Simulation summary

compound, space group, method, remark, result
Sc2Zn2Sn, P4/mbm, r²SCAN, -, elastic constant C11 160 GPa; elastic constant C12 53.4 GPa; elastic constant C13 50.1 GPa; elastic constant C33 129 GPa; elastic constant C44 65.4 GPa; elastic constant C66 50.6 GPa
ZrAgInGa, Pmmm, r²SCAN, -, elastic constant C11 168 GPa; elastic constant C12 80.8 GPa; elastic constant C13 70.5 GPa; elastic constant C22 160 GPa; elastic constant C23 75.6 GPa; elastic constant C33 156 GPa
Mn3B, I-4, r²SCAN, -, elastic constant C11 257 GPa; elastic constant C12 101 GPa; elastic constant C13 49.8 GPa; elastic constant C33 285 GPa; elastic constant C44 131 GPa; elastic constant C66 145 GPa
RhPdSb, P4/nmm, r²SCAN, elastically unstable, elastic constant C11 198 GPa; elastic constant C12 114 GPa; elastic constant C13 116 GPa; elastic constant C33 255 GPa; elastic constant C44 -21.5 GPa; elastic constant C66 65.7 GPa
GdPtSn, Pnma, r²SCAN, -, elastic constant C44 53.5 GPa; elastic constant C55 43.4 GPa; elastic constant C66 43.1 GPa
Y₃Ir₂PdIn₃, P-62m, r²SCAN, -, elastic constant C11 154 GPa; elastic constant C12 93.4 GPa; elastic constant C13 93.9 GPa; elastic constant C33 135 GPa; elastic constant C44 54.2 GPa
La₂Pd₄Pt₂P, I4/mmm, r²SCAN, elastically unstable, elastic constant C11 160 GPa; elastic constant C12 144 GPa; elastic constant C13 105 GPa; elastic constant C33 183 GPa; elastic constant C44 -22.8 GPa; elastic constant C66 38.3 GPa
Au₂MnSn, P4/mmm, r²SCAN, -, elastic constant C11 115 GPa; elastic constant C12 92.6 GPa; elastic constant C13 96.8 GPa; elastic constant C33 104 GPa; elastic constant C44 32.4 GPa; elastic constant C66 27.5 GPa
Nb₂Pt₉Ag, P4/mmm, r²SCAN, -, elastic constant C11 337 GPa; elastic constant C12 200 GPa; elastic constant C13 203 GPa; elastic constant C33 324 GPa; elastic constant C44 114 GPa; elastic constant C66 113 GPa
YbPtSn, P-62m, r²SCAN, -, elastic constant C11 155 GPa; elastic constant C12 70.3 GPa; elastic constant C13 93.0 GPa; elastic constant C33 103 GPa; elastic constant C44 49.6 GPa
Mn6O5F7, C2, r²SCAN+U, -, elastic constant C46 9.9 GPa
Zr₃Zn₂In, P4/mmm, r²SCAN, -, elastic constant C11 134 GPa; elastic constant C12 80.7 GPa; elastic constant C13 99.8 GPa; elastic constant C33 126 GPa; elastic constant C44 77.1 GPa; elastic constant C66 51.4 GPa